DFT results

amorphous InGaZnO4, O atom (bonded to 3 In and 1 Ga; to 2 In and 1 Ga without the defect; 3.96 Å from the defect) at an O vacancy (charge 0; the missing O was bonded to 1 Ga and 2 Zn; nearest metals Ga at 1.5 Å, Zn at 1.5 Å, Zn at 2.2 Å, Ga at 3.2 Å and Ga at 3.6 Å) by r2SCAN meta-GGA (remark: such values missed their lab check; a learned potential made the glass) -> NQCC C_Q for ¹⁷O 2.99 MHz, asymmetry ηQ of the quadrupole coupling tensor 0.28
amorphous indium-zinc oxide (1:2 In:Zn), O atom (bonded to 1 In and 3 Zn; 3.23 Å from the defect) at interstitial H (charge -1; as a hydroxyl; nearest metals Zn at 2.3 Å, Zn at 2.6 Å, Zn at 2.6 Å, Zn at 2.6 Å and Zn at 2.7 Å) by r2SCAN meta-GGA (remark: such values missed their lab check; a learned potential made the glass; it may ionize in a larger cell; metals trap two of the electrons, and in HSE06 such forms are almost never as stable as charge +1) -> NQCC C_Q for ¹⁷O -2.77 MHz, asymmetry ηQ of the quadrupole coupling tensor 0.31
In-Ga-Zn oxide (amorphous, 3:1:1 metal atomic ratio), O atom (bonded to 3 In and 1 Ga; 3.68 Å from the defect) at interstitial H (charge -1; as H on metal; nearest metals In at 1.8 Å, Ga at 1.8 Å, In at 3.1 Å, Ga at 3.1 Å and In at 3.4 Å) by LAK on r2SCAN geometries (remark: such values missed their lab check; a learned potential made the glass; usually not the lowest form at this charge; the sign means little, as η is near 1) -> NQCC C_Q for ¹⁷O -2.37 MHz
amorphous Ga2O3, O atom (neighbours Ga at 1.78 Å (which has 4 O), Ga at 1.82 Å (4 O); 2.53 Å from the defect) at interstitial H (charge -1; as H on metal; nearest metals Ga at 1.6 Å, Ga at 2.2 Å, Ga at 2.5 Å, Ga at 2.6 Å and Ga at 3.2 Å) by LAK on r2SCAN geometries (remark: such values missed their lab check; a learned potential made the glass; usually not the lowest form at this charge; includes a lasting rearrangement of the glass; the sign means little, as η is near 1) -> NQCC C_Q for ¹⁷O -4.53 MHz, asymmetry ηQ of the quadrupole coupling tensor 0.86
In-Ga-Zn oxide (amorphous, 4:1:1 metal atomic ratio), O atom (bonded to 4 In; 3.36 Å from the defect) at an O vacancy holding one H (charge -1; as H on metal; the missing O was bonded to 3 In and 1 Zn; nearest metals Ga at 1.7 Å, In at 1.7 Å, In at 2.5 Å, In at 2.9 Å and Zn at 3.2 Å) by LAK on r2SCAN geometries (remark: such values missed their lab check; a learned potential made the glass; metals trap two of the electrons, and in HSE06 such forms are almost never as stable as charge +1) -> NQCC C_Q for ¹⁷O -1.98 MHz
amorphous indium-zinc oxide (1:3 In:Zn), O atom (bonded to 1 In and 3 Zn; 3.60 Å from the defect) at an O vacancy holding one H (charge -1; as H on metal; the missing O was bonded to 1 In and 3 Zn; nearest metals Zn at 1.5 Å, Zn at 2.0 Å, Zn at 2.1 Å, In at 2.1 Å and In at 3.5 Å) by LAK on r2SCAN geometries (remark: such values missed their lab check; a learned potential made the glass; it may ionize in a larger cell; metals trap two of the electrons, and in HSE06 such forms are almost never as stable as charge +1) -> NQCC C_Q for ¹⁷O 2.12 MHz
In-Ga-Zn oxide (amorphous, 1:2:1 metal atomic ratio), O atom (bonded to 3 Ga; 3.63 Å from the defect) at an O vacancy holding two H (charge 0; as two H on metals; the missing O was bonded to 1 Ga and 3 Zn; nearest metals Zn at 1.7 Å, Zn at 1.9 Å, Zn at 1.9 Å, Ga at 2.4 Å and In at 3.5 Å) by HSE06 on r2SCAN geometries (remark: such values missed their lab check; a learned potential made the glass; includes a lasting rearrangement of the glass) -> NQCC C_Q for ¹⁷O 5.73 MHz
amorphous indium-gallium oxide (1:1 In:Ga), O atom (bonded to 2 In and 1 Ga; 3.63 Å from the defect) at an O vacancy holding one H (charge +1; as H on metal; the missing O was bonded to 2 In and 1 Ga; nearest metals Ga at 1.7 Å, In at 2.1 Å, In at 2.8 Å, Ga at 3.1 Å and Ga at 3.2 Å) by HSE06 on r2SCAN geometries (remark: such values missed their lab check; a learned potential made the glass) -> NQCC C_Q for ¹⁷O 6.13 MHz
amorphous indium-gallium oxide (1:5 In:Ga), O atom (bonded to 4 Ga; 3.08 Å from the defect) at interstitial H (charge -1; as a hydroxyl; nearest metals Ga at 2.3 Å, Ga at 2.4 Å, In at 2.6 Å, Ga at 2.8 Å and Ga at 3.0 Å) by HSE06 on r2SCAN geometries (remark: such values missed their lab check; a learned potential made the glass; metals trap two of the electrons, and in HSE06 such forms are almost never as stable as charge +1) -> NQCC C_Q for ¹⁷O -4.32 MHz
In-Ga-Zn oxide (amorphous, 3:1:2 metal atomic ratio), O atom (bonded to 3 In; 2.68 Å from the defect) at interstitial H (charge -1; as H on metal; nearest metals Ga at 1.6 Å, In at 2.2 Å, Zn at 3.2 Å, Zn at 3.3 Å and Zn at 3.3 Å) by LAK on r2SCAN geometries (remark: such values missed their lab check; a learned potential made the glass; usually not the lowest form at this charge) -> NQCC C_Q for ¹⁷O 4.85 MHz
amorphous indium-zinc oxide (1:1 In:Zn), O atom (neighbours Zn at 1.85 Å (which has 3 O), In at 2.09 Å (5 O), Zn at 2.10 Å (4 O), Zn at 2.22 Å (4 O); 2.76 Å from the defect) at an O vacancy (charge 0; the missing O was bonded to 2 In and 3 Zn; nearest metals Zn at 1.7 Å, In at 2.0 Å, Zn at 2.2 Å, Zn at 2.6 Å and In at 2.6 Å) by LAK on r2SCAN geometries (remark: such values missed their lab check; a learned potential made the glass) -> NQCC C_Q for ¹⁷O -1.08 MHz, asymmetry ηQ of the quadrupole coupling tensor 0.65
In-Ga-Zn oxide (amorphous, 5:1:3 metal atomic ratio), O atom (bonded to 2 In and 2 Zn at 1.96 to 2.18 Å), sample 1, generated by quenching, no defect introduced by r2SCAN with semicore states (remark: such values missed their lab check; a learned potential made the glass) -> NQCC C_Q for ¹⁷O -2.40 MHz
amorphous In2O3, O atom (bonded to 3 In; 2.29 Å from the defect) at interstitial H (charge +1; as a hydroxyl; nearest metals In at 2.5 Å, In at 2.6 Å, In at 2.7 Å, In at 2.8 Å and In at 3.0 Å) by LAK on r2SCAN geometries (remark: such values missed their lab check; a learned potential made the glass) -> NQCC C_Q for ¹⁷O 4.65 MHz
In-Ga-Zn oxide (amorphous, 5:1:6 metal atomic ratio), O atom (bonded to 2 In and 2 Zn; 2.63 Å from the defect) at interstitial H (charge -1; as H on metal; nearest metals Zn at 1.9 Å, In at 2.0 Å, In at 2.2 Å, Zn at 3.2 Å and Ga at 3.3 Å) by HSE06 on r2SCAN geometries (remark: such values missed their lab check; a learned potential made the glass; usually not the lowest form at this charge) -> NQCC C_Q for ¹⁷O -3.87 MHz
In-Ga-Zn oxide (amorphous, 2:3:1 metal atomic ratio), O atom (bonded to 3 Ga; 3.17 Å from the defect) at an O vacancy (charge 0; the missing O was bonded to 1 In, 1 Ga and 1 Zn; nearest metals Ga at 1.4 Å, Zn at 2.0 Å, In at 2.0 Å, In at 3.3 Å and Zn at 3.4 Å) by r2SCAN meta-GGA (remark: such values missed their lab check; a learned potential made the glass) -> NQCC C_Q for ¹⁷O 5.09 MHz, asymmetry ηQ of the quadrupole coupling tensor 0.31
amorphous indium-gallium oxide (1:2 In:Ga), O atom (bonded to 3 Ga; 3.81 Å from the defect) (the higher in coupling of 2 such) at an O vacancy holding two H (charge 0; as two H on metals; the missing O was bonded to 4 Ga; nearest metals Ga at 1.6 Å, Ga at 2.1 Å, Ga at 2.3 Å, Ga at 2.3 Å and Ga at 3.2 Å) by LAK on r2SCAN geometries (remark: such values missed their lab check; a learned potential made the glass) -> NQCC C_Q for ¹⁷O 5.42 MHz